DFT results

the aqueous cleavage of the Si-Cl bond of Si(OSiH3)3-Cl (a cluster model of SiO2 with leftover Cl) by water, 3 further explicit waters, in pure water, direct path with no adduct by PBE0-D3(BJ)/SMD//B3LYP-D4 (remark: this method missed its lab check) => ΔG‡ at 25 °C (maximum rise in G from the reactants or any prior minimum) 53.8 kJ/mol, lg(k/s⁻¹) per bond from Eyring theory in pure H2O at 25 °C 3.4
silicon nitride wet-etch step in which aqueous H3O⁺ breaks the Si-N bond of the model cluster Si(NH2)(OH)2-NH2 by acid hydrolysis, associative pathway, 3 additional explicit waters, etchant concentration 1 mol/L by PBE0-D3(BJ)/SMD//B3LYP-D4 (remark: this method missed its lab check; ωB97M-V's Si-N barriers are far below those from measured etch rates) => ΔG‡ at 25 °C (maximum rise in G from the reactants or any prior minimum) 32.9 kJ/mol, log10(k_Eyring/s⁻¹) per bond at 25 °C with 1 mol/L etchant 7.0